Si2 Ti1 (space group Cmcm), migration of the oxygen interstitial | RPBE on rescaled r2SCAN geometries (remark: not checked against measurements; reaching this path from the most stable site may cost more) | migration barrier for diffusion within the (010) plane (without zero-point energy): 0.64 eV | migration barrier for diffusion within the (010) plane (with zero-point energy from r2SCAN): 0.61 eV